First-principles data

Task: estimate the DSH result for PbZn2O3 (Immm).
Answer: computed E$_g$ 3.15 eV

Q: What does HSE06+D3 give for C$_6$H$_{10}$INPbS$_2$ (P$\bar{1}$)?
A: The computed E$_g$ is 3.82 eV.